First-principles data

Crystal; Symmetry; Case; Theory; Average volume per atom [Å³ per atom]
AlGa5N3P3; #8; -; rVV10; 16
V8Pt; #139; -; DFT (r2SCAN); 13
Ti10CdIn; #12; uniaxial strain ∥ [100]: -1%; DFT (PBEsol); 17
Au3AsTe4; #121; -; DFT (r2SCAN); 31